Computed values

compound & space group & case & method & remark & result \\
\hline
cubic Au2MgSn & Fm-3m, cubic & - & MACE-MPA-0 (machine-learned potential) & - & lowest optical phonon at the zone centre (negative if imaginary) 54.21 cm⁻¹ \\
tetragonal RuSn2 & I4/mcm, tetragonal & (100) facet, 9.5 Å thick film & HSE06 & doubtful: it includes the strain energy of another functional's geometry & surface energy 1.3 J/m² \\
tetragonal ordered Sc0.5In0.25Al0.25N & P4mm, tetragonal & (110) facet, 8.9 Å thick film & r2SCAN & - & ionization energy 4.0 eV \\
monoclinic C3O2Zr6 & C2/m, monoclinic & (110) facet, 4.7 Å thick film & MACE-MPA-0 (machine-learned potential) & - & surface energy 2.1 J/m² \\